BeSe in P63/mmc | r2SCAN | bulk modulus 92 GPa; vs experimental value: BeSe (F-43m): bulk modulus 92.2 GPa
KSrCeCl6 in P-31c | r2SCAN+U | magnetisation 0.038 T
V12NiPt3 in Pmmm, no. 47 | r2SCAN | plasma frequency 2.19 eV | rms Fermi velocity 1.53 ×10⁵ m/s | resistivity times mean free path 17.8 ×10⁻¹⁶ Ω m² | lowest plasma frequency 2.00 eV | highest plasma frequency 2.35 eV | resistivity times mean free path along best axis 16.0 ×10⁻¹⁶ Ω m²
Mn3NiRh12 in P4/mmm, no. 123 | r2SCAN | field gradient Vzz (Ni) 0.39 ×10²¹ V/m² | field gradient's asymmetry (Ni) 0.00 | quadrupole coupling size (Ni) 1.54 MHz | highest NQR line (Ni) 0.771 MHz
ZrIr in P21/m, no. 11 | r2SCAN | resistivity times mean free path along worst axis 19.7 ×10⁻¹⁶ Ω m²
PuHSe in P-6m2, no. 187 | r2SCAN | theoretical band gap 0.00 eV
Cs2KU2Si4O14 in P2/m, no. 10 | r2SCAN+U | mean Bader basin volume (Cs) 36.7 Å³ | mean Bader basin volume (K) 18.2 Å³ | mean Bader basin volume (U) 16.5 Å³ | mean Bader basin volume (Si) 2.8 Å³ | mean Bader basin volume (O) 17.4 Å³
cuprokalininite (CuCr2S4) | r2SCAN | absorption of a small sphere in water (400 to 700 nm) 10 μm²/μm³ | absorption of a small sphere in water (700 to 1350 nm) 7.2 μm²/μm³
K2Cu3ZrF12 in C2, no. 5 | r2SCAN+U | mean Bader charge (K) 0.94 e | mean Bader charge (Cu) 1.45 e | mean Bader charge (Zr) 2.86 e | mean Bader charge (F) -0.76 e
Cu2WO4 in P-1 | r2SCAN | energy of formation -1.49 eV/atom
(NH4)2B12H12 in Fm-3, no. 202 | r2SCAN+rVV10 | mean Bader charge (N) -1.14 e | mean Bader charge (H) -0.18 e | mean Bader charge (B) 0.50 e
K2NaLaBr6 in P21/c | r2SCAN+rVV10 | volume 33.6 Å³/atom